formula; symmetry; system; method; result
WMoSe₃Te; P3̄m1; Sb atom occupying a Se lattice site (site 1 of 3), 1 out of 24; r2SCAN+D3(BJ); "lattice constant a 3.369 Å; c-axis lattice parameter 26.51 Å; ⟨dNN⟩ (dopant site, 3-fold coordination) 2.715 Å; change in average atomic volume 0.208 %"
zinc blende gallium monophosphide; -; vanadium atom occupying a Ga lattice site, 1 out of 27; r²SCAN; "lattice constant a 5.455 Å; ⟨dNN⟩ (dopant site, 4-fold coordination) 2.370 Å; change in average atomic volume 0.194 %"
HfPdIn; P31m; Hg atom occupying an In lattice site, 1 out of 9; r²SCAN; "lattice constant a 7.529 Å; c-axis lattice parameter 3.482 Å; ⟨dNN⟩ (dopant site, 4-fold coordination) 2.761 Å; change in average atomic volume -0.319 %"
Sb₂AsS₂; C2/m; -; r2SCAN+D3(BJ); "lattice constant a 10.87 Å; b-axis lattice constant 3.945 Å; c-axis lattice parameter 12.53 Å"
CaPdO₃; P6₃22; Sr atom occupying a Ca lattice site, 1 out of 6; r²SCAN; "lattice constant a 5.486 Å; c-axis lattice parameter 5.334 Å; ⟨dNN⟩ (dopant site, 6-fold coordination) 2.470 Å; change in average atomic volume 2.071 %"
AcBr2I; Cmcm; -; HSE; "lattice constant a 4.695 Å; b-axis lattice constant 12.60 Å; c-axis lattice parameter 9.522 Å; volumetric mass density 6.056 g cm⁻³; average nearest-neighbor distance 3.223 Å; closest atom–atom distance 3.173 Å"
TlSe-type InGaTe2; I4/mcm; Na substituting for In, 1 in 8; r²SCAN; "lattice constant a 8.483 Å; c-axis lattice parameter 6.801 Å"
Fe₂Zr₃Si₄; C2/m; -; r²SCAN; "lattice constant a 9.873 Å; b-axis lattice constant 3.913 Å; c-axis lattice parameter 7.532 Å"
skippenite (Bi2Se2Te); R-3m; Hf substituting for Bi, 1 in 14; r2SCAN+rVV10; "lattice constant a 4.258 Å; c-axis lattice parameter 29.37 Å; ⟨dNN⟩ (dopant site, 6-fold coordination) 2.815 Å; change in average atomic volume -0.446 %"
inverse Heusler Fe₂CoGe; -; Zr atom occupying a Co lattice site, 1 out of 8; r²SCAN; "lattice constant a 5.773 Å; ⟨dNN⟩ (dopant site, 8-fold coordination) 2.646 Å; change in average atomic volume 4.479 %"
chalcopyrite zinc tin diphosphide; I4̄2d; Mg atom occupying a Sn lattice site, 1 out of 10; r²SCAN; "lattice constant a 5.627 Å; c-axis lattice parameter 11.37 Å; ⟨dNN⟩ (dopant site, 4-fold coordination) 2.518 Å; change in average atomic volume -0.425 %"
Ba2Ca2Bi2S; Fmmm; -; HSE; "lattice constant a 5.290 Å; c-axis lattice parameter 18.25 Å; volumetric mass density 5.234 g cm⁻³; average nearest-neighbor distance 3.039 Å; average Ba nearest-neighbor distance 3.149 Å"
Cd4Sn8Zn4O15N; Cm; -; r2SCAN+D3(BJ); "lattice constant a 9.457 Å; b-axis lattice constant 13.16 Å; c-axis lattice parameter 9.050 Å"
D019 MoCo₃; -; Sb atom occupying a Mo lattice site, 1 out of 6; r²SCAN; "lattice constant a 5.078 Å; c-axis lattice parameter 4.112 Å; ⟨dNN⟩ (dopant site, 12-fold coordination) 2.580 Å; change in average atomic volume 1.178 %"
zirconium monotelluride; P6̄m2; S atom occupying a Te lattice site, 1 out of 18; r²SCAN; "lattice constant a 3.789 Å; c-axis lattice parameter 3.850 Å; ⟨dNN⟩ (dopant site, 6-fold coordination) 2.786 Å; change in average atomic volume -1.355 %"
Hf₅Zr₂C₇; I4/mmm; N atom occupying a C lattice site (next to 2 Hf and 4 Zr), 7.14% N-doped; r²SCAN; "lattice constant a 3.289 Å; c-axis lattice parameter 32.59 Å; ⟨dNN⟩ (dopant site, 6-fold coordination) 2.335 Å; change in average atomic volume -0.543 %"
Fe₉PtPd₂; P3̄m1; -; GGA-PBEsol; "lattice constant a 5.182 Å; c-axis lattice parameter 6.368 Å; volumetric mass density 10.21 g cm⁻³; average nearest-neighbor distance 2.589 Å; closest atom–atom distance 2.588 Å"
SrAgO₂; P4/mmm; -; r²SCAN; "lattice constant a 4.198 Å; c-axis lattice parameter 3.363 Å; volumetric mass density 6.373 g cm⁻³; average nearest-neighbor distance 2.247 Å; avg. distance from Sr to its 8 NNs 2.690 Å"
TiCoNi₂Si₂; P2₁/m; -; r²SCAN; "lattice constant a 5.738 Å; b-axis lattice constant 3.560 Å; c-axis lattice parameter 6.941 Å; volumetric mass density 6.574 g cm⁻³; average nearest-neighbor distance 2.313 Å; β angle of the conventional unit cell 92.47 °"
Rh5PtAl6; C2/m; Ga substituting for Al (next to 6 Al, 1 Pt and 7 Rh), 1 in 18; r²SCAN; "lattice constant a 4.141 Å; b-axis lattice constant 12.41 Å; c-axis lattice parameter 6.273 Å; ⟨dNN⟩ (dopant site, 14-fold coordination) 2.774 Å; change in average atomic volume 0.128 %"
Zr₆Zn₅In; Immm; -; r²SCAN; "lattice constant a 4.509 Å; b-axis lattice constant 7.466 Å; c-axis lattice parameter 13.54 Å; volumetric mass density 7.207 g cm⁻³; average nearest-neighbor distance 2.891 Å; closest atom–atom distance 2.856 Å"
T′-La2CuO4; I4/mmm; W substituting for La, 1 in 10; GGA-PBEsol; "lattice constant a 3.965 Å; c-axis lattice parameter 12.06 Å; ⟨dNN⟩ (dopant site, 4-fold coordination) 1.930 Å; change in average atomic volume -3.350 %"
SrAuBiSe₃; P2₁/m; -; r²SCAN; "lattice constant a 8.378 Å; b-axis lattice constant 4.094 Å; c-axis lattice parameter 10.04 Å"
hexagonal FeGe; P6/mmm; Ta substituting for Ge (site 2 of 2), 1 in 18; GGA-PBEsol; "lattice constant a 4.905 Å; c-axis lattice parameter 3.993 Å; ⟨dNN⟩ (dopant site, 6-fold coordination) 2.513 Å; change in average atomic volume 0.773 %"